Calculated properties

Compound  System  Method  Remark  Result
a-InGaZnO₄ (low density, 5.53 g/cc)  O atom (neighbours In at 2.08 Å (which has 6 O), In at 2.12 Å (5 O), In at 2.22 Å (6 O)), defect-free, melt-quenched sample 5, broadened by 1 eV, energy scale aligned to the experimental peak of ZnO  LAK with a full core hole on r2SCAN geometries  such values missed their lab check; a learned potential made the glass  oxygen K-edge XAS onset (0.25 Mb cross-section threshold) 531.12 eV; O K-edge XAS centroid (528–548 eV) 538.18 eV; energy position of peak 1 of 3 in the O K-edge X-ray absorption near-edge structure 532.8 eV; energy of the 2nd of 3 maxima in the oxygen K-edge X-ray absorption spectrum 540.7 eV; hν at O K-edge XAS peak 3 of 3 544.3 eV
a-In-Zn-O (cation ratio In:Zn = 2:1)  O atom (neighbours In at 2.08 Å (which has 5 O), In at 2.23 Å (6 O), In at 2.24 Å (5 O), In at 2.28 Å (6 O)), defect-free, melt-quenched sample 3, broadened by 1 eV, energy scale aligned to the experimental peak of ZnO  r2SCAN with a full core hole  such values missed their lab check; a learned potential made the glass  oxygen K-edge XAS onset (0.25 Mb cross-section threshold) 531.34 eV; O K-edge XAS centroid (528–548 eV) 538.46 eV; energy position of peak 1 of 3 in the O K-edge X-ray absorption near-edge structure 533.1 eV; energy of the 2nd of 3 maxima in the oxygen K-edge X-ray absorption spectrum 540.6 eV; hν at O K-edge XAS peak 3 of 3 544.5 eV
amorphous oxide with a metal composition of In:Ga:Zn = 3:2:1  O atom (neighbours Ga at 1.91 Å (which has 5 O), Zn at 1.97 Å (4 O), Ga at 1.98 Å (4 O), In at 2.23 Å (6 O); 2.34 Å from the defect) at an O vacancy (charge 0; the missing O was bonded to 1 In, 2 Ga and 1 Zn; nearest metals In at 1.6 Å, Ga at 1.6 Å, Ga at 2.7 Å, Zn at 3.1 Å and Ga at 3.2 Å), broadened by 1 eV, energy scale aligned to the experimental peak of ZnO  r2SCAN with a full core hole  such values missed their lab check; a learned potential made the glass; the structure isn't a minimum in HSE06  oxygen K-edge XAS onset (0.25 Mb cross-section threshold) 532.40 eV; O K-edge XAS centroid (528–548 eV) 538.81 eV; energy position of peak 1 of 3 in the O K-edge X-ray absorption near-edge structure 534.9 eV; energy of the 2nd of 3 maxima in the oxygen K-edge X-ray absorption spectrum 537.8 eV; hν at O K-edge XAS peak 3 of 3 540.1 eV
a-In-Ga-O (cation ratio In:Ga = 1:2)  mean spectrum of 8 random O atoms, defect-free, melt-quenched sample 6, broadened by 1 eV, energy scale aligned to the experimental peak of ZnO  LAK with a full core hole on r2SCAN geometries  such values missed their lab check; a learned potential made the glass  oxygen K-edge XAS onset (0.25 Mb cross-section threshold) 532.40 eV; O K-edge XAS centroid (528–548 eV) 538.75 eV; energy position of peak 1 of 2 in the O K-edge X-ray absorption near-edge structure 534.3 eV; energy of the 2nd of 2 maxima in the oxygen K-edge X-ray absorption spectrum 537.8 eV
a-Ga-Zn-O (cation ratio Ga:Zn = 2:1)  hydroxyl's O at interstitial H (charge +1)  r2SCAN with half a core hole  such values missed their lab check; a learned potential made the glass; some sites include a lasting rearrangement of the glass  O K-edge absorption onset averaged over the 8 sites bonded to 1 Ga and 2 Zn (0.25 Mb threshold, 1 eV broadening, calibrated to the measured ZnO peak) 534.43 eV; 32-site mean of the normalised first moment M1/M0 of the O K-edge XAS (528–548 eV integration window, 1 eV broadening, calibrated against the measured ZnO peak) 540.49 eV; centre of gravity of the oxygen K-edge X-ray absorption from 528 to 548 eV, with 1 eV broadening and the energy scale set by the measured ZnO peak, smallest of 32 site values 540.06 eV; O K-edge XANES centroid energy (max. of 32 sites, range 528–548 eV, broadening 1 eV, calibrated to the expt. ZnO peak) 541.03 eV; 1σ spread of the O K-edge absorption centroid over 32 sites 0.27 eV; normalized first moment of the O K-edge absorption spectrum over 528–548 eV (1 eV broadening, calibrated to the measured ZnO peak, 12-site average for O bound to 2 Ga) 540.60 eV
amorphous In-Ga oxide (In:Ga = 1:5)  O atom (of a hydroxyl; neighbours Ga at 1.95 Å (which has 4 O), Ga at 2.24 Å (5 O), In at 2.24 Å (6 O); H at 0.995 Å; 0.99 Å from the defect) at interstitial H (charge +1; as a hydroxyl; nearest metals Ga at 2.4 Å, Ga at 2.5 Å, Ga at 2.6 Å, In at 2.8 Å and Ga at 2.8 Å), 1 eV broadening, energy scale calibrated to ZnO's measured peak  r2SCAN with a full core hole  such values missed their lab check; a learned potential made the glass  oxygen K-edge XAS onset (0.25 Mb cross-section threshold) 533.82 eV; O K-edge XAS centroid (528–548 eV) 539.88 eV; energy position of peak 1 of 3 in the O K-edge X-ray absorption near-edge structure 535.1 eV; energy of the 2nd of 3 maxima in the oxygen K-edge X-ray absorption spectrum 537.6 eV; hν at O K-edge XAS peak 3 of 3 541.0 eV
a-In-Ga-O (cation ratio In:Ga = 2:1)  O atom (neighbours Ga at 1.94 Å (which has 5 O), Ga at 2.07 Å (5 O), In at 2.08 Å (5 O), In at 2.36 Å (6 O)), defect-free, melt-quenched sample 4, broadened by 1 eV, energy scale aligned to the experimental peak of ZnO  r2SCAN with half a core hole  such values missed their lab check; a learned potential made the glass  oxygen K-edge XAS onset (0.25 Mb cross-section threshold) 531.84 eV; O K-edge XAS centroid (528–548 eV) 538.94 eV; energy position of peak 1 of 3 in the O K-edge X-ray absorption near-edge structure 534.8 eV; energy of the 2nd of 3 maxima in the oxygen K-edge X-ray absorption spectrum 537.2 eV; hν at O K-edge XAS peak 3 of 3 541.1 eV
amorphous oxide with a metal composition of In:Ga:Zn = 2:1:3  O atom (neighbours Ga at 1.81 Å (which has 4 O), Zn at 2.01 Å (4 O), Zn at 2.09 Å (4 O), Zn at 2.13 Å (5 O)), defect-free, melt-quenched sample 5, broadened by 1 eV, energy scale aligned to the experimental peak of ZnO  r2SCAN with half a core hole  such values missed their lab check; a learned potential made the glass  oxygen K-edge XAS onset (0.25 Mb cross-section threshold) 532.30 eV; O K-edge XAS centroid (528–548 eV) 538.81 eV; energy position of peak 1 of 3 in the O K-edge X-ray absorption near-edge structure 534.1 eV; energy of the 2nd of 3 maxima in the oxygen K-edge X-ray absorption spectrum 536.1 eV; hν at O K-edge XAS peak 3 of 3 538.8 eV